## RhAs (Pnma)
r²SCAN results
rms displacement along one axis at 298 K (Rh): 0.076 Å
rms displacement along one axis at 298 K (As): 0.070 Å